Relaxed structures from a DFT study of N on O's site next to N on O's site in MgO (Fm-3m)

They can include metastable forms, forms that only their symmetry keeps from distorting, and reference structures, such as a clean host or a free molecule. Many lattices were held, and may come from another functional. Learned potentials proposed many of the starting structures, and made any amorphous part.

A supercell with the defect (39 Mg, 2 N and 37 O atoms, charge +2, net moment 2 μB), relaxed in r2SCAN:
78
Lattice="-6.3057 4.2038 -6.3057 4.2038 6.3057 -6.3057 6.3057 -4.2038 -6.3057" pbc="T T T"
Mg 2.109 4.235 -14.738
O 4.201 4.162 -14.683
Mg 6.286 4.187 -14.708
O 2.137 6.323 -14.72
Mg 1.809 2.105 -12.908
O 2.063 4.244 -12.655
O -0.077 2.107 -12.616
Mg 6.447 2.093 -12.595
O 8.434 2.091 -12.613
Mg -0.024 4.233 -12.616
O 6.257 4.155 -12.607
Mg 4.166 4.286 -12.578
O 0.005 6.31 -12.599
Mg 2.106 6.324 -12.616
Mg -0.02 8.392 -12.623
N 3.617 2.102 -12.023
N 2.691 2.102 -11.099
Mg 2.14 -0.082 -10.543
O 0.048 0.049 -10.514
O 4.242 -0.04 -10.466
Mg 6.329 -0.03 -10.504
O 8.428 0.009 -10.512
O -2.128 2.113 -10.508
Mg -0.142 2.111 -10.526
O 6.383 2.096 -10.504
Mg 8.435 2.1 -10.496
Mg -2.115 4.206 -10.526
O 0.036 4.164 -10.517
O 4.244 4.242 -10.466
Mg 6.319 4.23 -10.501
Mg 2.139 4.282 -10.544
O -2.086 6.296 -10.54
Mg 0.014 6.305 -10.522
O 2.101 6.312 -10.504
Mg -2.095 8.41 -10.525
O -0.006 8.392 -10.506
Mg 4.496 2.099 -10.213
Mg -2.116 6.301 -8.557
Mg 6.224 -2.101 -8.479
O 0.045 2.117 -8.451
O -4.205 6.307 -8.487
O 4.168 -2.119 -8.401
Mg 0.019 0.017 -8.413
O 2.104 0.042 -8.438
Mg 4.197 -0.031 -8.383
O 6.306 0 -8.407
Mg -2.108 2.108 -8.401
Mg -4.21 4.172 -8.432
O -2.107 4.243 -8.375
Mg 0 4.204 -8.408
O 2.107 4.164 -8.441
Mg 4.209 4.236 -8.384
O 6.313 4.184 -8.409
O -0.045 6.291 -8.364
Mg 2.108 6.299 -8.414
Mg 2.116 2.107 -8.257
O 4.205 2.1 -8.329
Mg 6.387 2.101 -8.336
Mg 4.176 -2.1 -6.319
O 0.006 0.016 -6.309
Mg 2.095 -0.002 -6.29
O 4.183 -0.009 -6.303
O -2.102 2.096 -6.311
Mg -0.014 2.103 -6.294
O 2.086 2.112 -6.276
Mg 4.214 2.104 -6.282
Mg -2.139 4.125 -6.271
O -4.245 4.166 -6.35
O -0.036 4.244 -6.298
Mg 2.115 4.202 -6.289
O 4.192 4.201 -6.301
Mg 4.19 6.279 -6.314
Mg 0.019 0.016 -4.192
O 2.113 0.003 -4.209
Mg -2.107 2.083 -4.199
O -0.005 2.098 -4.216
Mg 2.091 2.1 -4.228
O -0.007 0.019 -2.101

A supercell with the defect (39 Mg, 2 N and 37 O atoms, charge +2, net moment 2 μB), relaxed in HSE06:
78
Lattice="-6.3057 4.2038 -6.3057 4.2038 6.3057 -6.3057 6.3057 -4.2038 -6.3057" pbc="T T T"
Mg 2.109 4.235 -14.738
O 4.202 4.161 -14.682
Mg 6.286 4.187 -14.707
O 2.138 6.323 -14.719
Mg 1.807 2.106 -12.911
O 2.064 4.244 -12.655
O -0.078 2.108 -12.616
Mg 6.449 2.092 -12.595
O 8.434 2.091 -12.613
Mg -0.024 4.234 -12.616
O 6.256 4.153 -12.607
Mg 4.165 4.287 -12.578
O 0.005 6.31 -12.599
Mg 2.107 6.324 -12.616
Mg -0.02 8.392 -12.624
N 3.611 2.101 -12.018
N 2.696 2.102 -11.105
Mg 2.14 -0.084 -10.543
O 4.242 -0.041 -10.466
Mg 6.329 -0.03 -10.505
O 8.429 0.01 -10.512
O 0.05 0.051 -10.514
O -2.129 2.113 -10.507
Mg -0.144 2.111 -10.526
O 6.384 2.096 -10.504
Mg 8.435 2.1 -10.496
Mg -2.115 4.206 -10.526
O 0.036 4.163 -10.517
O 4.244 4.242 -10.466
Mg 6.319 4.23 -10.502
Mg 2.14 4.284 -10.545
O -2.085 6.295 -10.54
Mg 0.014 6.304 -10.521
O 2.101 6.313 -10.503
Mg -2.095 8.41 -10.525
O -0.007 8.391 -10.506
Mg 4.499 2.098 -10.21
Mg -2.116 6.301 -8.559
Mg 6.222 -2.101 -8.481
O 0.045 2.117 -8.452
O -4.205 6.307 -8.488
O 4.167 -2.119 -8.401
Mg 0.02 0.017 -8.413
O 2.104 0.043 -8.439
Mg 4.196 -0.031 -8.383
O 6.306 0 -8.408
Mg -2.108 2.109 -8.401
Mg -4.209 4.171 -8.432
O -2.107 4.244 -8.374
Mg 0 4.204 -8.408
O 2.107 4.164 -8.442
Mg 4.209 4.236 -8.384
O 6.312 4.184 -8.409
O -0.046 6.291 -8.363
Mg 2.108 6.299 -8.414
Mg 2.115 2.107 -8.255
O 4.204 2.1 -8.327
Mg 6.389 2.101 -8.334
Mg 4.176 -2.099 -6.32
O 0.007 0.016 -6.309
Mg 2.095 -0.003 -6.29
O 4.182 -0.009 -6.303
O -2.101 2.095 -6.312
Mg -0.014 2.104 -6.294
O 2.085 2.112 -6.275
Mg 4.215 2.104 -6.282
Mg -2.14 4.124 -6.27
O -4.245 4.166 -6.35
O -0.037 4.245 -6.299
Mg 2.115 4.202 -6.289
O 4.192 4.201 -6.301
Mg 4.19 6.279 -6.313
Mg 0.02 0.016 -4.192
O 2.113 0.003 -4.209
Mg -2.107 2.083 -4.199
O -0.006 2.098 -4.217
Mg 2.091 2.1 -4.228
O -0.007 0.02 -2.1

A supercell with the defect (39 Mg, 2 N and 37 O atoms, charge +2, net moment 2 μB), relaxed in PBEsol:
78
Lattice="-6.3057 4.2038 -6.3057 4.2038 6.3057 -6.3057 6.3057 -4.2038 -6.3057" pbc="T T T"
Mg 2.108 4.234 -14.739
O 4.201 4.163 -14.682
Mg 6.287 4.19 -14.709
O 2.139 6.322 -14.718
Mg 1.807 2.106 -12.91
O 2.064 4.238 -12.654
O -0.082 2.107 -12.617
Mg 6.438 2.093 -12.593
O 8.432 2.091 -12.614
Mg -0.025 4.233 -12.615
O 6.256 4.156 -12.607
Mg 4.166 4.28 -12.579
O 0.005 6.309 -12.597
Mg 2.107 6.323 -12.615
Mg -0.019 8.393 -12.622
N 3.618 2.102 -12.024
N 2.69 2.102 -11.098
Mg 2.14 -0.076 -10.543
O 0.05 0.048 -10.514
O 4.242 -0.034 -10.467
Mg 6.331 -0.029 -10.505
O 8.429 0.009 -10.513
O -2.127 2.112 -10.507
Mg -0.132 2.111 -10.527
O 6.388 2.097 -10.503
Mg 8.438 2.101 -10.497
Mg -2.113 4.205 -10.524
O 0.036 4.164 -10.516
O 4.243 4.235 -10.467
Mg 6.32 4.23 -10.501
Mg 2.138 4.276 -10.543
O -2.086 6.296 -10.538
Mg 0.013 6.304 -10.519
O 2.102 6.311 -10.504
Mg -2.095 8.41 -10.524
O -0.005 8.393 -10.507
Mg 4.498 2.098 -10.212
Mg 6.223 -2.101 -8.481
O 0.046 2.116 -8.452
O -4.206 6.307 -8.491
Mg -2.118 6.301 -8.548
O 4.167 -2.118 -8.403
Mg 0.019 0.014 -8.412
O 2.105 0.041 -8.439
Mg 4.198 -0.03 -8.382
O 6.306 0 -8.408
Mg -2.106 2.109 -8.401
Mg -4.21 4.172 -8.433
O -2.107 4.243 -8.374
Mg 0 4.204 -8.408
O 2.107 4.165 -8.441
Mg 4.21 4.235 -8.382
O 6.312 4.184 -8.409
O -0.046 6.292 -8.363
Mg 2.106 6.299 -8.414
Mg 2.118 2.106 -8.267
O 4.206 2.1 -8.324
Mg 6.388 2.101 -8.335
Mg 4.173 -2.1 -6.318
O 0.005 0.015 -6.308
Mg 2.094 -0.002 -6.292
O 4.182 -0.009 -6.302
O -2.102 2.097 -6.312
Mg -0.013 2.104 -6.296
O 2.086 2.112 -6.277
Mg 4.213 2.104 -6.28
Mg -2.138 4.132 -6.272
O -4.244 4.172 -6.349
O -0.036 4.243 -6.3
Mg 2.113 4.202 -6.291
O 4.193 4.201 -6.301
Mg 4.189 6.28 -6.314
Mg 0.018 0.014 -4.193
O 2.112 0.002 -4.209
Mg -2.107 2.085 -4.201
O -0.006 2.098 -4.218
Mg 2.092 2.1 -4.23
O -0.007 0.02 -2.101

A supercell with the defect (39 Mg, 2 N and 37 O atoms, charge +2, net moment 2 μB), relaxed in RPBE:
78
Lattice="-6.3057 4.2038 -6.3057 4.2038 6.3057 -6.3057 6.3057 -4.2038 -6.3057" pbc="T T T"
Mg 2.107 4.234 -14.739
O 4.201 4.163 -14.679
Mg 6.287 4.191 -14.71
O 2.14 6.322 -14.719
Mg 1.808 2.105 -12.909
O 2.063 4.237 -12.654
O -0.082 2.107 -12.616
Mg 6.43 2.094 -12.593
O 8.431 2.091 -12.614
Mg -0.026 4.232 -12.615
O 6.252 4.155 -12.607
Mg 4.165 4.277 -12.578
O 0.005 6.309 -12.596
Mg 2.106 6.323 -12.614
Mg -0.018 8.393 -12.621
N 3.621 2.102 -12.028
N 2.686 2.102 -11.094
Mg 2.141 -0.073 -10.543
O 0.053 0.049 -10.514
O 4.242 -0.033 -10.467
Mg 6.332 -0.029 -10.506
O 8.43 0.009 -10.513
O -2.125 2.113 -10.507
Mg -0.125 2.11 -10.528
O 6.388 2.097 -10.505
Mg 8.44 2.102 -10.499
Mg -2.112 4.205 -10.522
O 0.038 4.163 -10.515
O 4.243 4.235 -10.466
Mg 6.321 4.23 -10.501
Mg 2.139 4.273 -10.543
O -2.086 6.296 -10.535
Mg 0.013 6.303 -10.516
O 2.101 6.311 -10.503
Mg -2.094 8.41 -10.522
O -0.005 8.393 -10.506
Mg 4.498 2.098 -10.213
Mg 6.224 -2.101 -8.479
O 0.048 2.116 -8.454
O -4.205 6.308 -8.491
Mg -2.119 6.302 -8.54
O 4.166 -2.118 -8.402
Mg 0.019 0.013 -8.411
O 2.105 0.042 -8.442
Mg 4.198 -0.03 -8.382
O 6.306 0 -8.408
Mg -2.104 2.109 -8.402
Mg -4.21 4.172 -8.433
O -2.106 4.244 -8.372
Mg 0 4.204 -8.408
O 2.106 4.164 -8.444
Mg 4.21 4.235 -8.382
O 6.312 4.184 -8.409
O -0.048 6.292 -8.361
Mg 2.104 6.299 -8.413
Mg 2.119 2.106 -8.275
O 4.205 2.1 -8.325
Mg 6.387 2.101 -8.336
Mg 4.171 -2.101 -6.317
O 0.005 0.015 -6.309
Mg 2.094 -0.002 -6.293
O 4.182 -0.009 -6.302
O -2.102 2.097 -6.312
Mg -0.013 2.105 -6.299
O 2.086 2.112 -6.28
Mg 4.212 2.104 -6.279
Mg -2.139 4.134 -6.272
O -4.243 4.173 -6.349
O -0.038 4.244 -6.3
Mg 2.112 4.202 -6.293
O 4.193 4.201 -6.3
Mg 4.189 6.28 -6.314
Mg 0.017 0.015 -4.194
O 2.113 0.002 -4.209
Mg -2.107 2.085 -4.201
O -0.005 2.099 -4.219
Mg 2.093 2.1 -4.231
O -0.007 0.02 -2.1
